Calculated properties

Crystal & System & Functional & Remark & Result \\
\hline
β-Si3N4(0001) with 6.0 OH and 6.0 NH per nm² & etch step (*N)2(*NH)Si(OH) + HF(g) + NH3(g) → (*N)(*NH)SiF(OH) + *NH + NH3(g) (HF breaking the Si-N back bond (to *N), with NH3 as the proton's relay), 1.50 nm² cell & r²SCAN+rVV10 & the saddle covers only a later part of the step; the surface is metastable, as it has a lower form & change in outward dipole moment per cell from the initial surface to the transition state 0.56 e Å \\
a-Ga-Zn-O (cation ratio Ga:Zn = 1:1) & O atom (neighbours Ga at 1.83 Å (which has 4 O), Ga at 1.83 Å (4 O), Zn at 2.05 Å (5 O)), no defects, quench #1 & HSE06 ΔSCF on r²SCAN geometries & not checked against measurements; a learned potential made the glass & O 1s binding energy relative to the average for oxygen in the defect-free film 0.08 eV \\
a-InGaZnO (In:Ga:Zn = 3:1:2) & Zn atom (bonded to 5 O at 1.90 to 2.35 Å), no defects, quench #3 & r²SCAN with semicore states & such values missed their lab check; a learned potential made the glass & ⁶⁷Zn NQCC (C_Q) -28.3 MHz \\
one Ir atom on free-standing monolayer 1H-MoS2 with two S vacancies, one in each face and as close as they can be, at 6% biaxial tension & - & RPBE on r²SCAN+rVV10 geometries & not checked against measurements; assumes that the spin changes freely & energy barrier for passing through the monolayer from the landing site 0.41 eV \\
bare Ru(0001) slab & bis(ethylcyclopentadienyl)ruthenium adsorbed on a full inhibitor layer of trichloro(propyl)silane (bound by Si(nPr)Cl3 → SiC3H7Cl* + 2 Cl*; 1.3 per nm²), less one molecule per cell,, in-plane cell area 1.57 nm² & transition-state theory on optB88-vdW//r²SCAN+rVV10 & not checked against measurements; with estimated vibrations & Arrhenius activation energy of molecular desorption at 250 °C 2.64 eV; log10(k_des/s⁻¹) for molecular desorption at 150 °C -13.0; log10(k_des/s⁻¹) for molecular desorption at 250 °C -7.0; log10(k_des/s⁻¹) for molecular desorption at 350 °C -2.9 \\
elementary step acac* + H2O2* -> Hacac* + OOH* on the Ir(111) surface & Hacac: acetylacetone (enol), acac: acetylacetonate & harmonic transition-state theory on rev-vdW-DF2 & this method missed its lab check on barriers; a lower minimum than the products' lies just after the saddle & log10 of the reverse reaction rate per site in s⁻¹ at unit coverages and 300 °C 13.1 \\
amorphous In-Ga-Zn oxide (In:Ga:Zn = 4:2:3) & O atom (bonded to 1 In and 2 Ga; 2.94 Å from the defect) at interstitial H (charge -1; as H on metal; nearest metals Zn at 1.7 Å, In at 2.0 Å, Zn at 2.4 Å, Ga at 3.2 Å and In at 3.2 Å) & r2SCAN & such values missed their lab check; a learned potential made the glass; usually not the lowest form at this charge & ¹⁷O quadrupolar coupling constant C_Q 5.97 MHz; EFG asymmetry parameter η 0.59 \\
a-HfO2 with an OH site density of 6.7 sites/nm² & reaction O-H* + HfCl4 → O-HfCl3* + HCl at a full inhibitor layer of hexanethiol (bound by HexSH + OH* → C6H13S* + H2O; 4.2 per nm²), less one molecule per cell,, in-plane cell area 1.19 nm² & rev-vdW-DF2//r²SCAN+rVV10 & not checked against measurements; a higher saddle may lie on the way; an unconfirmed saddle; one patch of a glass that a learned potential made & apparent barrier (transition state vs. separated reactants) -0.89 eV; energy barrier with respect to the adsorbed state 0.59 eV; ΔETS = ETS(with inhibitor) − ETS(without inhibitor), best site on each surface 0.42 eV \\